Calculated properties

- HfO₂/SiO₂ gate stack on Si₀.₇₅Ge₀.₂₅(001) biaxially strained to Si, Si atom (bonded to 1 H at 1.48 Å, 2 Si at 2.35 Å and 1 Ge at 2.39 Å; bonded to the added H; 1.5 Å into the Si0.75Ge0.25 from the Si0.75Ge0.25/SiO2 interface at the channel's upper face) at a Si vacancy with added 2 H (charge 0; 2.5 Å into the Si0.75Ge0.25 from the Si0.75Ge0.25/SiO2 interface at the channel's upper face) in a stack: PBEsol ΔSCF on HSE06 geometries (remark: atoms' shifts narrowly missed their lab check; one small model of the interface; the alloy is an ordered stand-in; the frozen core made Si's shifts 12% too large in test molecules) Si 2p chemical shift relative to the same atom in the absence of the defect -0.18 eV, initial-state component of the Si 2p CLS vs. the same atom in the defect-free cell -0.35 eV, ΔEB^final(Si 2p), screening term only, vs. the same atom without the defect 0.17 eV
- HfO₂/SiO₂ gate stack on Si₀.₅Ge₀.₅(001) biaxially strained to Si, Si atom (bonded to 1 O at 1.65 Å, 2 Ge at 2.39 to 2.42 Å and 1 Si at 2.48 Å; 1.3 Å from the defect's centre; 0.4 Å into the Si0.5Ge0.5 from the Si0.5Ge0.5/SiO2 interface at the channel's upper face) at an O vacancy (charge 0; 0.1 Å into the amorphous SiO2 from the Si0.5Ge0.5/SiO2 interface at the channel's upper face) in a stack: r2SCAN ΔSCF on HSE06 geometries (remark: atoms' shifts narrowly missed their lab check; one small model of the interface; the alloy is an ordered stand-in; the frozen core made Si's shifts 12% too large in test molecules) Si 2p binding energy shift referenced to the average in the interior of defect-free Si₀.₅Ge₀.₅ 1.11 eV
- SiO₂/Si₃N₄, Si atom (bonded to 4 N at 1.73 to 1.80 Å; 1.7 Å from the defect's centre; 3.8 Å into the amorphous Si3N4 from the interface) at an N dangling bond (backed by two Si) (charge +1; spin moment 2 μB; 4.5 Å into the amorphous Si3N4 from the interface) in a stack: HSE06 ΔSCF (remark: atoms' shifts narrowly missed their lab check; one small model of the interface; the mean of any spin-split line; its carriers may lie in a trap of the stack's own; this charge may be bound only by the small cell; the frozen core made Si's shifts 12% too large in test molecules) EB − ⟨EB⟩ for Si 2p (average taken inside the amorphous Si₃N₄ without the defect) 0.45 eV
- rhombohedral LaAlO3 in R-3c, Si on Al's site next to a vacancy of Al, charge -2, atom: Si with 6 O at 1.71 to 1.84 Å, part of the defect: PBEsol ΔSCF on r2SCAN geometries (remark: such values missed their lab check; the frozen core may make Si's shifts 10 to 20% too large) Si 2p BE shift referenced to the silicon-on-aluminum defect with charge +1 -0.53 eV
- h-BN, Si_B-Be_B associate, at the measured lattice, charge 0, atom: Si with 4 N at 1.62 to 2.01 Å, part of the defect: r2SCAN ΔSCF (remark: such values missed their lab check; the frozen core may make Si's shifts 10 to 20% too large) Si 2p BE shift referenced to the silicon-on-boron defect with charge +1 -1.24 eV, initial-state contribution to the Si 2p core-level shift relative to substitutional Si on the B site in charge state +1 -1.24 eV, final-state relaxation contribution to the Si 2p BE shift (reference: Si on the B sublattice at charge +1) 0.00 eV
- SiO2 on Si(110), Si atom (bonded to 1 B at 2.07 Å and 3 Si at 2.36 to 2.40 Å; bonded to the added B; 0.8 Å into the Si from the interface) at a Si dangling bond (backed by two O and one Si) with B in place of the Si (charge 0; 1.0 Å into the amorphous SiO2 from the interface) in a stack: HSE06 ΔSCF (remark: atoms' shifts narrowly missed their lab check; one small model of the interface; the frozen core made Si's shifts 12% too large in test molecules) binding-energy shift of the Si 2p photoemission line from its mean position in the defect-free Si interior -0.13 eV
- Si₃N₄/Al₀.₂₅Ga₀.₇₅N (polar faces), Si atom (bonded to 3 N at 1.73 to 1.78 Å and 1 Si at 2.44 Å; 1.4 Å from the defect's centre; 4.8 Å into the amorphous Si3N4 from the interface at the N face (000-1) of Al0.25Ga0.75N) at an N vacancy (charge +1; 5.3 Å into the amorphous Si3N4 from the interface at the N face (000-1) of Al0.25Ga0.75N) in a stack: HSE06 ΔSCF (remark: atoms' shifts narrowly missed their lab check; one small model of the interface; includes a wider rearrangement of the stack; the frozen core made Si's shifts 12% too large in test molecules) EB − ⟨EB⟩ for Si 2p (average taken inside the amorphous Si₃N₄ without the defect) -0.61 eV
- nitrided SiO₂/4H-SiC (polar faces), Si atom (bonded to 1 H at 1.46 Å, 2 O at 1.62 to 1.65 Å and 1 N at 1.72 Å; bonded to the added H; 1.8 Å into the amorphous SiO2 from the interface at the Si face (0001) of 4H-SiC) at an O vacancy with added 2 H (charge 0; 1.3 Å into the amorphous SiO2 from the interface at the Si face (0001) of 4H-SiC) in a stack: PBEsol ΔSCF on HSE06 geometries (remark: atoms' shifts narrowly missed their lab check; one small model of the interface; the frozen core made Si's shifts 12% too large in test molecules) Si 2p chemical shift relative to the same atom in the absence of the defect -0.55 eV, initial-state component of the Si 2p CLS vs. the same atom in the defect-free cell -0.49 eV, ΔEB^final(Si 2p), screening term only, vs. the same atom without the defect -0.06 eV
- zinc-blende SiGe in F-43m, Ru on Si's site, an ordered alloy, charge 0, atom: Si with 4 Ge at 2.40 to 2.41 Å, 3.9 Å from the defect: HSE06 ΔSCF on r2SCAN geometries (remark: such values missed their lab check; metastable, as the same atoms form a lower defect; one k-point can split like atoms by about 0.3 eV; the frozen core may make Si's shifts 10 to 20% too large) Si 2p core-level shift relative to the perfect crystal -0.08 eV
- orthorhombic Hf0.5Zr0.5O2(100) on amorphous SiO2, Si atom (bonded to 3 O at 1.60 to 1.75 Å and 1 Hf at 2.96 Å; 1.3 Å from the defect's centre; 0.2 Å into the amorphous SiO2 from the interface) at an O vacancy (charge 0; 0.4 Å into the orthorhombic Hf0.5Zr0.5O2 from the interface) in a stack: HSE06 ΔSCF (remark: atoms' shifts narrowly missed their lab check; one small model of the interface; the alloy is an ordered stand-in; the frozen core made Si's shifts 12% too large in test molecules) EB − ⟨EB⟩ for Si 2p (average taken inside the amorphous SiO₂ without the defect) -1.27 eV
- bilayer model 2 of a-SiO₂ on top of a-InGaZnO₄, Si atom (bonded to 4 O at 1.58 to 1.78 Å; 2.8 Å from the defect's centre; 5.4 Å into the amorphous SiO2 from the interface) at an O vacancy (charge +2; 5.7 Å into the amorphous SiO2 from the interface) in a stack: PBEsol ΔSCF on HSE06 geometries (remark: atoms' shifts narrowly missed their lab check; one small model of the interface; atoms move off their sites; a final state kept from drawing electrons into an empty level; the frozen core made Si's shifts 12% too large in test molecules) EB − ⟨EB⟩ for Si 2p (average taken inside the amorphous SiO₂ without the defect) 2.33 eV, Si 2p core-level shift in the initial-state approximation, relative to the average for atoms inside the amorphous SiO₂ in the absence of the defect 2.46 eV, core-hole screening part of the silicon 2p XPS peak shift from the mean position inside the defect-free amorphous SiO₂ layer -0.13 eV
- (001)Si/Al₂O₃ structure, Si atom (bonded to 1 O at 1.81 Å and 2 Si at 2.33 Å; 0.0 Å from the defect's centre; 0.6 Å into the Si from the interface) at a Si dangling bond (backed by two Si and one O) (charge -1; 0.6 Å into the Si from the interface) in a stack: r2SCAN ΔSCF on HSE06 geometries (remark: atoms' shifts narrowly missed their lab check; one small model of the interface; the frozen core made Si's shifts 12% too large in test molecules) binding-energy shift of the Si 2p photoemission line from its mean position in the defect-free Si interior -0.10 eV
- 4H-SiC, S_C-Be_Si associate, 4H polytype, charge 0, on the C site with 4 Si at 1.89 Å and the Si site with 4 C at 1.89 to 1.90 Å, atom: Si with 3 C at 1.84 Å and 1 S at 2.17 Å, 2.2 Å from the defect: PBEsol ΔSCF on r2SCAN geometries (remark: such values missed their lab check; the frozen core may make Si's shifts 10 to 20% too large) Si 2p core-level shift relative to the same site in the perfect crystal 0.54 eV, Si 2p core-level binding energy shift relative to the average over Si sites in the perfect crystal 0.51 eV